DFT results

LaCu<sub>3</sub>Ga<sub>2</sub> (P6<sub>3</sub>/mmc) by r²SCAN => mean Bader charge (La) 1.45 e, mean Bader charge (Cu) -0.29 e, mean Bader charge (Ga) -0.29 e